{"compound": "diamond (C)", "system": "As_C center, charge +1, no free-carrier scattering, 1e20 defects/cm³", "method": "PBEsol (partly with r2SCAN force constants) + T-matrix and Boltzmann transport", "remark": "the same calculation in r2SCAN missed its lab check on dopants that give free carriers; from a small supercell, whose images affect the defect strongly", "reduction in lattice thermal conductivity at room temperature [%]": 74, "additional thermal resistivity at room temperature [m K/kW]": 1.3}
{"compound": "the aqueous cleavage of the Si-N bond of Si(OH)2F-NHSiH3 (a cluster model of silicon nitride) by F⁻", "system": "3 further explicit waters, etchant at 1 mol/L, associative path", "method": "r2SCAN-D4/SMD//B3LYP-D4", "remark": "this method missed its lab check", "G(reactant complex) − G(separated reactants) at 25 °C [kJ mol⁻¹]": 1.5, "Gibbs free energy of the first transition state (Si-F bond formation) relative to the separated reactants at 25 °C [kJ mol⁻¹]": 17.0, "relative free energy ΔG of the adduct IM1 at 25 °C (separated reactants taken as zero) [kJ mol⁻¹]": -4.3, "G_rel of the 2nd TS (H transfer, 25 °C, reference: reactants at infinite separation) [kJ mol⁻¹]": 40.7, "Gibbs energy ΔG of the 2nd intermediate (addition complex) relative to the infinitely separated reactants at 25 °C [kJ mol⁻¹]": 37.2, "Gibbs energy ΔG at 25 °C of the third intermediate (an adduct) referenced to infinitely separated reactants [kJ mol⁻¹]": 23.0}
{"compound": "ScAl", "space_group": "Pm-3m", "system": "one F atom captured by the Al monovacancy, F next to 1 Al and 4 Sc", "method": "DFT-r2SCAN", "lowest of the three local vibrational mode energies of F (host atoms fixed) [meV]": 32, "F vibrational energy ħω (middle of three modes, frozen host lattice) [meV]": 32, "highest F vibrational frequency ħω in the rigid-lattice approximation [meV]": 32}
{"compound": "gas-phase dissociative electron attachment e⁻ + SiI(OMe) → Si(OMe)⁻ + I", "method": "r2SCAN-D4//ωB97X-D3(BJ)", "remark": "not checked against measurements", "thermodynamic threshold (T = 0 K) [eV]": 2.53}
{"compound": "amorphous InGaZnO4 of low density (4.75 g/cm³)", "system": "Ga atom (neighbours O at 1.83, 1.85 and 1.89 Å; nearest metal Ga at 2.90 Å; 1.66 Å from the defect) with the most spin in its sphere at an O vacancy (charge +1; the missing O was bonded to 2 Ga and 1 Zn; nearest metals Ga at 1.7 Å, Ga at 1.9 Å, Zn at 2.3 Å, Ga at 3.6 Å and In at 3.8 Å)", "method": "HSE06 on r2SCAN geometries", "remark": "not checked against measurements; a learned potential made the glass; this method's Ga and In couplings were 30 to 70% too small in two measured radicals; the isotropic part lacks core polarization; this form is never the stable one in HSE06", "⁶⁹Ga isotropic hyperfine coupling constant [MHz]": 1057, "smallest-magnitude principal value of the ⁶⁹Ga hyperfine tensor [MHz]": 1005, "intermediate-magnitude principal component of the gallium-69 hyperfine interaction [MHz]": 1007, "⁶⁹Ga HFC tensor principal value of greatest magnitude [MHz]": 1160}
{"compound": "gaseous ZrCpMe3⁺", "system": "doublet, cation of: (cyclopentadienyl)trimethylzirconium", "method": "ωB97X-D3(BJ)", "zero-point energy [eV]": 5.059}
{"compound": "MoSi2", "space_group": "I4/mmm", "system": "free-standing 3.13 nm thick (001) film, 24 atomic layers, both faces Si-terminated and cut 1.29 Å above the next Mo layer", "method": "RPBE on rescaled r2SCAN geometries", "density of states at the Fermi level [states/(eV atom)]": 0.159}
{"compound": "gas-phase reaction Cu(iPr-amd) → Cu(CH3) + CH3CH(CH3)NC(CH3)NCHCH3", "system": "iPr-amd: N,N'-diisopropylacetamidinate", "method": "transition-state theory on PBE0-D3(BJ) with Lindemann falloff", "remark": "the same calculation in ωB97M-V missed its lab check on main-group rates; the saddle lies below the separated products", "log10(k/s⁻¹) at 300 °C and 100 Pa N2": 4.0}
{"compound": "Al2O3/As-terminated In0.5Ga0.5As(001)", "system": "As dangling bond (backed by one Al, one Ga and one In) (charge +1; 0.9 Å into the In0.5Ga0.5As from the interface; nearest its centre are As at 0.0 Å, As at 2.5 Å and Ga at 2.6 Å) in a stack", "method": "PBEsol on HSE06 geometries", "remark": "atoms' shifts narrowly missed their lab check; one small model of the interface; the alloy is an ordered stand-in; atoms move off their sites; the defect has rebonded away from its first site", "initial-state As 3d BE with the defect minus that without it, for one atom 0.0 Å from the defect center [eV]": 0.45, "initial-state As 3d BE with the defect minus that without it, for one atom 2.5 Å from the defect center [eV]": 1.27, "initial-state Ga 2p BE with the defect minus that without it, for one atom 2.6 Å from the defect center [eV]": 0.23, "initial-state In 3d BE with the defect minus that without it, for one atom 2.8 Å from the defect center [eV]": 0.08, "initial-state Al 2p BE with the defect minus that without it, for one atom 2.9 Å from the defect center [eV]": 0.38, "initial-state Al 2p BE with the defect minus that without it, for one atom 3.0 Å from the defect center [eV]": 0.37}
{"compound": "rocksalt SrO/BaO (110) superlattice", "system": "2 and 2 cation planes in turn, stress-free, space group Pmmn, pseudocubic axes a ≤ b", "method": "PBEsol on r2SCAN+rVV10 geometries", "remark": "this method missed its lab check", "ε∞,aa": 4.09, "high-frequency relative permittivity ε∞ in the b direction": 4.09, "ε∞ (E ∥ c)": 4.14}
{"compound": "CuAl2", "space_group": "I4/mcm", "system": "Fe_Al center", "method": "DFT-PBEsol", "on-site magnetic moment of the Fe point defect, component along the net moment of the supercell [μB]": 2.37}
{"compound": "reaction H2O2 + SiH(OH)2(SiH3) → H2O + Si(OH)3(SiH3) in aqueous solution", "system": "undissociated molecules at 1 mol/L in pure water, no explicit solvent", "method": "ωB97M-V/C-PCM//B3LYP-D4", "remark": "checked against only a few measurements", "ΔG_rxn at 25 °C [kJ mol⁻¹]": -446.1}
{"compound": "Cu substituting for Al at the Σ5 (310)[001] symmetric tilt grain boundary in L1_2-Al3Sc", "system": "substituting for Al 0.4 Å from the boundary plane, one solute atom per 1.06 nm²", "method": "DFT-r2SCAN", "remark": "not checked against measurements", "E_seg relative to a substitutional site in bulk Al3Sc (negative if bound) [eV]": -0.47}
{"compound": "HfO2-covered GaAs(110)", "system": "Hf atom (bonded to 6 O at 1.95 to 2.58 Å; 5.7 Å into the amorphous HfO2 from the interface) in a stack", "method": "PBEsol ΔSCF on HSE06 geometries", "remark": "atoms' shifts narrowly missed their lab check; one small model of the interface; a final state kept from drawing electrons into an empty level; the frozen core made Hf's shifts 21% too large in test molecules", "EB − ⟨EB⟩ for Hf 4f (average taken inside the amorphous HfO2) [eV]": -0.03, "Hf 4f binding energy shift without final-state screening, measured from the average line inside the amorphous HfO2 [eV]": -0.07, "Hf 4f final-state shift vs. the mean BE inside the a-HfO2 layer [eV]": 0.04}
{"compound": "α-Al2O3", "space_group": "R-3c", "system": "nearest-neighbor H_i–N_O pair, charge +1, spin 1/2, about C1 symmetry, nucleus: O with 4 Al at 1.86 to 2.00 Å, 2.68 Å from the atom with the most spin", "method": "r2SCAN on HSE06 geometries", "remark": "in a test radical the isotropic part was over 25% off the all-electron value", "isotropic ¹⁷O hyperfine constant A_iso [MHz]": -6.97, "uniaxial hyperfine constant b of the oxygen-17 nucleus (A∥ = a + 2b) [MHz]": -7.55}
{"compound": "ZrN", "space_group": "Fm-3m", "system": "Si_N center, rich limits set by the pure elements or spontaneous vacancies, ignoring other compounds", "method": "DFT-r2SCAN", "remark": "not checked against measurements", "heat of solution of bulk silicon at the Zr-rich limit [eV]": 2.28, "heat of solution of bulk silicon at the N-rich limit [eV]": 4.50}
{"compound": "reaction Ru(C2H5)Cp(CO)2* + O* → Ru(CH3CH)Cp(CO)2* + OH* on Ru(10-15)", "method": "RPBE//rev-vdW-DF2", "activation energy Ea (reference: reactants adsorbed separately) [eV]": 2.02}
{"compound": "gas-phase oxidative addition WCp2 + Si2H6 → W(SiH3)2Cp2", "method": "PBE0-D3(BJ)//ωB97X-D3(BJ)", "remark": "the same calculation in ωB97M-V missed its lab check on transition metals' reaction enthalpies; strong spin-orbit coupling is left out", "enthalpy change from reactants to products at 298 K [kJ mol⁻¹]": -226.7}
{"compound": "3C-SiC", "space_group": "F-43m", "system": "Mo_Si center, neutral, 2 unpaired electrons", "method": "HSE06 (partly with r2SCAN force constants) + T-matrix and Boltzmann transport", "remark": "the same calculation in r2SCAN missed its lab check; leaves out scattering by the defect's spin or reorientation; may not be converged in the phonon mesh; from a small supercell, whose images affect the defect strongly", "lattice heat conductivity for 1 × 10¹⁷ defects per cubic centimetre at room temperature [W/(m K)]": 536, "phonon thermal conductivity at room temperature and a defect density of 1 × 10¹⁸ cm⁻³ [W/(m K)]": 505, "phonon thermal conductivity at room temperature and a defect density of 1 × 10¹⁹ cm⁻³ [W/(m K)]": 406, "phonon thermal conductivity at room temperature and a defect density of 1 × 10²⁰ cm⁻³ [W/(m K)]": 224}
{"compound": "AlBrCl3_ads → AlBrCl2_ads + Cl_ads on aluminum-terminated Al3Ta(110)", "method": "r2SCAN+rVV10//rev-vdW-DF2", "remark": "the same calculation in rev-vdW-DF2 missed its lab check", "Ea from the adsorbed reactant [eV]": 0.04}
{"compound": "amorphous In-Ga-Zn oxide (In:Ga:Zn = 1:3:6)", "system": "Zn atom (bonded to 4 O; 2.78 Å from the defect) (the lower in coupling of 2 such) at interstitial H (charge +1; as a hydroxyl; nearest metals Zn at 2.5 Å, In at 2.5 Å, Zn at 2.8 Å, In at 2.8 Å and Zn at 2.8 Å)", "method": "DFT-r2SCAN", "remark": "such values missed their lab check; a learned potential made the glass", "⁶⁷Zn quadrupole coupling constant (C_Q) [MHz]": 32.8, "electric field gradient asymmetry parameter": 0.14}
{"compound": "gaseous AlH(NMe3)", "system": "name: hydrido(trimethylamine)aluminium", "method": "ωB97X-D3(BJ)", "center–ligand internuclear distance R(Al–H) [Å]": 1.672, "internuclear separation R(Al–N) [Å]": 2.188, "θ_H-Al-N [deg]": 85}
{"compound": "adsorbed Ti(HF)(NH)F2 on N/Ti-terminated TiN(100)", "method": "r2SCAN+rVV10//rev-vdW-DF2", "remark": "the same calculation in rev-vdW-DF2 missed its lab check; some starts fell apart, so it may be short-lived", "formation energy w.r.t. Ti(s) + HF(g) + NH3(g) + H2(g) [eV]": -6.14}
{"compound": "amorphous Ta2O5 with 4.7 OH per nm²", "system": "(2,4-dimethylpentadienyl)(ethylcyclopentadienyl)ruthenium adsorbed, 1.27 nm² cell, gas at 10 Pa", "method": "transition-state theory on optB88-vdW//r2SCAN+rVV10", "remark": "not checked against measurements; one patch of a glass that a learned potential made; the slab has a lower form", "log10 of the equilibrium site occupancy (fraction of sites) by the intact molecule at 250 °C, neglecting reactions": -0.5}